Computed values

GGA-PBEsol run on Ni2PtFe in Imma finished: D(E) averaged from about 0.2 eV below to about 0.2 eV above EF = 0.853 states/eV per atom, spin polarization around the Fermi energy = -59.75 %, largest local spin magnetic moment μ_spin = 2.932 μ_B
r2SCAN meta-GGA run on ZrHfCN in R3m, (11-20) slab, 4.9 Å film (remark: doubtful: it includes the strain energy of another functional's geometry) finished: γ_surf = 3.46 J/m²
DFT-LDA run on Al5Cu2Ni2Pt in P3m1 (remark: without LO-TO splitting) finished: maximum zone-center phonon frequency (no LO-TO splitting) = 398 cm^-1
DFT-LDA run on Ta2LiNaO6 in R3 finished: E_f = -2.99 eV/atom